First-principles data

crystal & space group & system & theory & result \\
\hline
Rb2MgTe2 & Ibam & - & r2SCAN+rVV10 & calculated band gap 2.76 eV \\
orthorhombic Hg$_{3}$SeS$_{2}$ & Imm2, orthorhombic & carriers: holes, per-atom: 0.05 & r2SCAN meta-GGA & superconducting temperature with 0.05 holes per atom in r2SCAN 0.0 K; superconducting temperature by anisotropic theory with 0.05 holes per atom in r2SCAN 0.0 K; electron-phonon coupling λ with 0.05 holes per atom in r2SCAN 0.15; logarithmic mean energy of the phonons that couple with 0.05 holes per atom in r2SCAN 6.2 meV \\
tetragonal BaZnSbF & P4/nmm, tetragonal & - & DFT (PBEsol) & mean linear thermal expansion at 300 K in the full quasi-harmonic approximation by PBEsol 19.5 10⁻⁶/K; share of the positive part of the expansion at 300 K that modes with a negative Grüneisen parameter cancel, by PBEsol 0.00 % \\
hexagonal BaCu & P6$_{3}$/mmc, hexagonal & - & r2SCAN+rVV10 & energy of formation -0.02 eV per atom \\